First-principles data

Task: estimate the DFT-PBEsol result for La3LuSe4F4 [Imm2].
Answer: highest Γ-point phonon frequency of the simulation cell 423.4 cm^-1 and excess enthalpy over a mechanical mixture of Cmcm LuSeF and Cmcm LaSeF 22.99 meV per atom

Task: estimate the DFT-PBEsol result for MgBaSO [No. 11] (constrained to the BaMnSO lattice).
Answer: highest Γ-point phonon frequency of the simulation cell 676.9 cm^-1

Task: estimate the DFT-PBEsol result for cubic PbCsF₃ [No. 221].
Answer: highest Γ-point phonon frequency of the simulation cell 422.4 cm^-1

Q: What does DFT-HSE06 give for Lu₄O₄H₃F [No. 6]?
A: The highest Γ-point phonon frequency of the simulation cell is 1125 cm^-1 and the excess enthalpy over a mechanical mixture of R3̄m LuOH and R3̄m LuOF is 8.067 meV per atom.

Q: What does r2SCAN+D3(BJ)-ATM give for cubic spinel Zn₂SiO₄?
A: The highest Γ-point phonon frequency of the simulation cell is 835.3 cm^-1.

Q: What does SevenNet-l3i5 (machine-learned potential) give for manganese nickel tin nitride (MnNi₂SnN) [No. 123]?
A: The highest Γ-point phonon frequency of the simulation cell is 353.7 cm^-1.

Task: estimate the DFT-r2SCAN result for CdAuAgGeTe₄ [No. 82].
Answer: highest Γ-point phonon frequency of the simulation cell 206.1 cm^-1 and excess enthalpy over a mechanical mixture of I4̄ Ag₂CdGeTe₄ and I4̄ Au₂CdGeTe₄ -0.392 meV per atom

Q: What does DFT-PBEsol give for calcium magnesium selenide (CaMgSe₂) [No. 63]?
A: The highest Γ-point phonon frequency of the simulation cell is 307.6 cm^-1.

Task: estimate the DFT-PBEsol result for Au2Pb2BiSb [P-4m2].
Answer: highest Γ-point phonon frequency of the simulation cell 116.5 cm^-1 and excess enthalpy over a mechanical mixture of F4̄3m AuPbSb and F4̄3m AuPbBi 0.571 meV per atom

Q: What does BEEF-vdW give for Na2SnZrSe2S2 [P2/m]?
A: The highest Γ-point phonon frequency of the simulation cell is 257.3 cm^-1 and the excess enthalpy over a mechanical mixture of P2/m Na₂SnZrSe₄ and P2/m Na₂SnZrS₄ is 12.92 meV per atom.

Q: What does DFT-HSE06 give for MgZnPt2O6 [R3]?
A: The highest Γ-point phonon frequency of the simulation cell is 691.3 cm^-1 and the excess enthalpy over a mechanical mixture of R3c MgPtO₃ and R3c ZnPtO₃ is 1.732 meV per atom.

Q: What does DFT-PBEsol give for cesium potassium rubidium fluoride (CsK₂Rb₂F₅) [No. 12]?
A: The highest Γ-point phonon frequency of the simulation cell is 242.9 cm^-1 and the excess enthalpy over a mechanical mixture of C2/m CsRb₄F₅ and C2/m CsK₄F₅ is 2.509 meV per atom.

Task: estimate the MACE-MPA-0 (machine-learned potential) result for tantalum titanium silicide (Ta₃TiSi₈) [No. 21].
Answer: highest Γ-point phonon frequency of the simulation cell 370.8 cm^-1 and excess enthalpy over a mechanical mixture of Fddd TiSi₂ and Fddd TaSi₂ 0.689 meV per atom

Task: estimate the DFT-HSE06 result for calcium beryllium nitride (Ca₂BeN₂) [No. 139].
Answer: highest Γ-point phonon frequency of the simulation cell 1239 cm^-1

Task: estimate the vdW-DF-cx result for Zn₂HgCdTe₂Se₂ [No. 3].
Answer: highest Γ-point phonon frequency of the simulation cell 210.9 cm^-1

Task: estimate the DFT-r2SCAN result for Ag₄SiGeSeS₅ [No. 8].
Answer: highest Γ-point phonon frequency of the simulation cell 560.9 cm^-1 and excess enthalpy over a mechanical mixture of Cm Ag₄SiGeSe₆ and Cm Ag₄SiGeS₆ -6.693 meV per atom

Task: estimate the DFT-PBEsol result for MgCd3S4 [P-43m].
Answer: highest Γ-point phonon frequency of the simulation cell 332.1 cm^-1 and excess enthalpy over a mechanical mixture of F4̄3m MgS and F4̄3m CdS 0.529 meV per atom

Task: estimate the MACE-MPA-0 (machine-learned potential) result for Be₃HgSTe₃ [No. 38].
Answer: highest Γ-point phonon frequency of the simulation cell 509.4 cm^-1

Task: estimate the PET-OMat-S (machine-learned potential) result for sodium manganese tin sulfide (Na₂MnSnS₄) [No. 82] (+3% (001) biaxial strain, out-of-plane dimension fixed).
Answer: highest Γ-point phonon frequency of the simulation cell 335.4 cm^-1, strain energy Es 10.91 meV per atom and mean in-plane stress (negative in compression) 2.070 GPa

Task: estimate the PET-OMat-S (machine-learned potential) result for barium magnesium oxide (Ba₃MgO₄) [No. 194].
Answer: highest Γ-point phonon frequency of the simulation cell 448.3 cm^-1

Task: estimate the PET-OMAD-S (machine-learned potential) result for intermetallic Mg₂Au₂AlGa [No. 115].
Answer: highest Γ-point phonon frequency of the simulation cell 279.5 cm^-1 and excess enthalpy over a mechanical mixture of F4̄3m MgAuGa and F4̄3m MgAuAl -0.182 meV per atom

Q: What does DFT-HSE06 give for Si4SnGe3 [P1]?
A: The highest Γ-point phonon frequency of the simulation cell is 496.7 cm^-1 and the excess enthalpy over a mechanical mixture of C2/c SiGe and C2/c SiSn is 16.66 meV per atom.

Task: estimate the DFT-HSE06 result for W2Se5O [I4/mmm].
Answer: highest Γ-point phonon frequency of the simulation cell 550.1 cm^-1

Q: What does DFT-r2SCAN give for CdZn2SeTe2 [Imm2]?
A: The highest Γ-point phonon frequency of the simulation cell is 196.8 cm^-1.

Task: estimate the SevenNet-0 (machine-learned potential) result for vanadium oxide (V₂O₅) [No. 2] (at p = 6 GPa).
Answer: highest Γ-point phonon frequency of the simulation cell 886.3 cm^-1

Task: estimate the MACE-MPA-0 (machine-learned potential) result for V3In [P4/mmm].
Answer: highest Γ-point phonon frequency of the simulation cell 190.3 cm^-1

Task: estimate the MACE-MPA-0 (machine-learned potential) result for L11 NiCu [No. 166].
Answer: highest Γ-point phonon frequency of the simulation cell 269.6 cm^-1

Task: estimate the DFT-PBEsol result for Ga₃BN₄ [No. 215].
Answer: highest Γ-point phonon frequency of the simulation cell 733.9 cm^-1 and excess enthalpy over a mechanical mixture of F4̄3m GaN and F4̄3m BN 190.3 meV per atom

Task: estimate the DFT-HSE06 result for MnGeF6 [P-1].
Answer: highest Γ-point phonon frequency of the simulation cell 659.2 cm^-1 and max. atomic spin moment ms 4.492 Bohr magnetons

Q: What does DFT-r2SCAN give for IrNaAgKH₆ [No. 216]?
A: The highest Γ-point phonon frequency of the simulation cell is 2179 cm^-1.

Q: What does PET-MAD-S 1.6 (machine-learned potential) give for NaK₂H₃F₆ [No. 12]?
A: The highest Γ-point phonon frequency of the simulation cell is 1553 cm^-1 and the excess enthalpy over a mechanical mixture of R3̄m KHF₂ and R3̄m NaHF₂ is 5.644 meV per atom.

Task: estimate the r2SCAN+rVV10 result for PtSiO₃ [No. 12].
Answer: highest Γ-point phonon frequency of the simulation cell 925.7 cm^-1